Simulation summary

Formula  Symmetry  Functional  Result
Ag4 Li1  I4/m, No. 87  r2SCAN meta-GGA  phonon-limited resistivity at 300 K along the best direction 3.54 μΩ cm; ratio of the highest to the lowest resistivity by direction 1.06; phonon-limited resistivity at 77 K by Ziman's formula in r2SCAN 0.63 μΩ cm; rise of the phonon-limited resistivity with temperature at 300 K in r2SCAN 0.361 % per K; Drude lifetime of the electrons at 300 K in r2SCAN 24.5 fs; plasma energy in r2SCAN 7.43 eV
Ti3MoC4  R-3m  DFT (PBEsol)  phonon-limited resistivity at 300 K along the best direction 32.35 μΩ cm; ratio of the highest to the lowest resistivity by direction 8.87; phonon-limited resistivity at 77 K by Ziman's formula 2.32 μΩ cm; rise of the phonon-limited resistivity with temperature at 300 K 0.519 % per K; Drude lifetime of the electrons at 300 K 31.4 fs; plasma energy in PBEsol 1.84 eV